Computed values

Q: What does r2SCAN+rVV10 give for O1 Sr2 Te1 (P4/nmm)?
A: The net magnetization is 0.00 μB per atom.

Task: estimate the r2SCAN+rVV10 result for C2 Co1 Sc1 (P4/nmm).
Answer: net magnetization 0.00 μB per atom

Q: What does GGA-PBEsol give for Mg1 Ti1 (Cmme)?
A: The net magnetization is 0.00 μB per atom.

Q: What does r²SCAN give for Fe1 Sc2 (I4/mmm) (remark: the magnetic order is undecided)?
A: The net magnetization is 0.00 μB per atom.

Task: estimate the r²SCAN result for Mn1 Sb1 Ti1 (P4/nmm).
Answer: net magnetization 0.00 μB per atom

Q: What does r²SCAN give for ScNi2Ge3 (I4/mmm)?
A: The net magnetization is 0.00 μB per atom.

Q: What does r2SCAN+rVV10 give for Cd1 Cs1 Tb1 Te3 (Cmcm) (remark: 4f moments left out)?
A: The net magnetization is 0.00 μB per atom.

Task: estimate the PBE0 result for Ba17Ca9LaO27 (P3m1).
Answer: net magnetization 0.00 μB per atom

Q: What does r²SCAN give for Al16 Hf15 Ti16 Y1 (P-3m1)?
A: The net magnetization is 0.00 μB per atom.

Task: estimate the GGA-PBEsol result for La3ZrO (Pm-3m).
Answer: net magnetization 0.00 μB per atom

Task: estimate the r2SCAN+rVV10 result for Nb1 Se4 (P4/mcc).
Answer: net magnetization 0.00 μB per atom

Q: What does r²SCAN give for Al1 N2 Zr4 (P6_3/mmc) (remark: the magnetic order is undecided)?
A: The net magnetization is 0.08 μB per atom.

Task: estimate the r²SCAN result for In1 Rh1 Th1 (P-62m).
Answer: net magnetization 0.00 μB per atom

Task: estimate the r2SCAN+rVV10 result for Cd3 Sb16 Sn8 W1 Zn4 (I-4).
Answer: net magnetization 0.00 μB per atom

Q: What does r2SCAN+rVV10 give for LiAlSe2 (lithium aluminum selenide) (Pna2_1)?
A: The net magnetization is 0.00 μB per atom.

Task: estimate the r²SCAN result for ZrV2Se4 (C2/m).
Answer: net magnetization 0.00 μB per atom

Q: What does r²SCAN give for Cu2 Ga1 Te3 (Imm2)?
A: The net magnetization is 0.00 μB per atom.

Task: estimate the HSE06+D3 result for AgCd2AlTe4 (I-42m).
Answer: net magnetization 0.00 μB per atom

Q: What does r2SCAN+rVV10 give for Ag2 Mg1 S4 Sn1 (I-42m)?
A: The net magnetization is 0.00 μB per atom.

Task: estimate the r2SCAN+rVV10 result for Ba3 Nb5 O15 (P4/mbm).
Answer: net magnetization 0.00 μB per atom

Task: estimate the r²SCAN result for Ba3 Hg8 Sn3 (Immm).
Answer: net magnetization 0.00 μB per atom

Task: estimate the r²SCAN result for La5 N8 Th3 (R-3m).
Answer: net magnetization 0.00 μB per atom

Task: estimate the r²SCAN result for Bi1 Te1 Ti3 (P4/nmm).
Answer: net magnetization 0.00 μB per atom

Q: What does r2SCAN+rVV10 give for Ga1 Li1 Mg2 S4 (I-42m)?
A: The net magnetization is 0.00 μB per atom.

Task: estimate the r²SCAN result for In1 La7 Nb24 O72 (P1).
Answer: net magnetization 0.00 μB per atom

Task: estimate the r²SCAN result for Ge2 La1 Mg4 (P4_2/mnm).
Answer: net magnetization 0.00 μB per atom

Q: What does r2SCAN+rVV10 give for Cu8 Ge3 (C2/m)?
A: The net magnetization is 0.00 μB per atom.

Q: What does HSE give for Ba2 S3 Zn1 (Pnma)?
A: The net magnetization is 0.00 μB per atom.

Q: What does GGA-PBEsol give for As4 Cd1 Ga2 Sn1 (I-42m)?
A: The net magnetization is 0.00 μB per atom.

Task: estimate the r2SCAN+rVV10 result for Sb4 Sn3 (R-3m).
Answer: net magnetization 0.00 μB per atom

Q: What does revTPSS give for Ni1 V12 (R-3m)?
A: The net magnetization is 0.08 μB per atom.

Q: What does HSEsol give for Sr16Zn7PbP16 (P1)?
A: The net magnetization is 0.00 μB per atom.